First-principles data

[HSE06] Co2RbSe2 (I4/mmm, #139), (101) surface plane, 7.4 Å film (remark: doubtful: it includes the strain energy of another functional's geometry): surface energy γ = 0.37 J/m²
[HSE06] Pd3AuSn6 (R-3m), (11-20) surface, 6.6 Å film (remark: doubtful: it includes the strain energy of another functional's geometry): surface energy γ = 0.72 J/m²
[HSEsol] MoTi5 (P-1, #2), (110) surface plane, 5.3 Å film (remark: doubtful: it includes the strain energy of another functional's geometry): surface energy γ = 2.55 J/m²
[r2SCAN] SnSi3C (R3m), (11-20) surface, 7.4 Å film: surface energy γ = 0.84 J/m²
[HSE06] IrPtSn4 (P4/mmm, #123), (101) surface plane, 7.4 Å film (remark: doubtful: it includes the strain energy of another functional's geometry): surface energy γ = 0.73 J/m²
[PET-OMat-S (machine-learned potential)] Ti8Zn (I4/mmm, #139), (001) surface plane, 5.9 Å film: surface energy γ = 1.57 J/m²
[MACE-MPA-0+D3(BJ) (machine-learned potential)] β-barium hexafluorozirconate, (110) surface plane, 15.8 Å film: surface energy γ = 0.51 J/m²
[PBEsol] Pb2O3 (P21/c), (001) surface, 14.4 Å film: surface energy γ = 0.71 J/m²
[PBEsol] TiTaGe (I4/mmm), (001) surface, 21.2 Å film: surface energy γ = 1.60 J/m²
[SevenNet-0 (machine-learned potential)] marcasite iron(II) disulfide (Pnnm, #58), (100) surface plane, 6.6 Å film: surface energy γ = 1.69 J/m²
[rev-vdW-DF2] OPoSr2 (P4/nmm, #129), (001) surface plane, 9.5 Å film (remark: doubtful: it includes the strain energy of another functional's geometry): surface energy γ = 0.34 J/m²
[rev-vdW-DF2] Sc5As4Se (Immm), (010) surface, 8.1 Å film (remark: doubtful: it includes the strain energy of another functional's geometry): surface energy γ = 0.85 J/m²
[PBEsol] IrTiV2 (Ama2, #40), (110) surface plane, 5.9 Å film: surface energy γ = 3.13 J/m²
[HSE06] N2Ti3Zr (Amm2, #38), (010) surface plane, 6.9 Å film (remark: doubtful: it includes the strain energy of another functional's geometry): surface energy γ = 2.23 J/m²
[r2SCAN+SOC] LaSc2In3 (P4/mmm), (101) surface, 10.3 Å film: surface energy γ = 1.10 J/m²
[r2SCAN+rVV10] Nb8Rh (I4/mmm, #139), (110) surface plane, 20.5 Å film: surface energy γ = 2.82 J/m²
[PET-OMat-S (machine-learned potential)] Au5Cu4Ga2 (C2/m), (100) surface, 8.6 Å film: surface energy γ = 1.01 J/m²
[r2SCAN] Cu2GeMgSe4 (I-42m, #121), (100) surface plane, 5.7 Å film: surface energy γ = 0.44 J/m²
[MS-PBEl] SSe4Sn5 (C2/m, #12), (100) surface plane, 6.0 Å film (remark: doubtful: it includes the strain energy of another functional's geometry): surface energy γ = 0.23 J/m²
[r2SCAN] CCuNb2 MAX phase, (11-20) surface plane, 4.7 Å film: surface energy γ = 2.40 J/m²
[PBEsol] CdHg3ZnTe5 (Imm2), (100) surface, 6.8 Å film: surface energy γ = 0.24 J/m²
[PET-OMAD-S (machine-learned potential)] Cu2SeSnTe3Zn (Cm, #8), (010) surface plane, 4.2 Å film: surface energy γ = 0.41 J/m²
[HSE06] Pb4S3Se (P21/m), (010) surface, 10.5 Å film: surface energy γ = 0.36 J/m²
[r2SCAN] AsCuGa2Se2 (Cmc21, #36), (100) surface plane, 11.9 Å film: surface energy γ = 0.30 J/m²